compound, space group, case, functional, largest local d moment surviving at long times in the paramagnet [Bohr magnetons], largest instantaneous d-shell magnetic moment [Bohr magnetons]
MnNi2Al4, R-3m, -, PBEsol+DMFT, 2.275, 2.755
CsFeGaF6, P312, "(11-20) surface, 5.4 Å film", PBEsol+DMFT, 3.919, 3.929
TaPd6Bi, "P4/mmm, tetragonal", "neutral Ta vacancy (VTa), supercell size: 32 atoms", PBEsol+DMFT, 0.018, 0.742
Ta6CoC3S6, "C2/m, monoclinic", "neutral Ta vacancy (VTa) (6-fold site), supercell size: 32 atoms", PBEsol+DMFT, 1.605, 1.837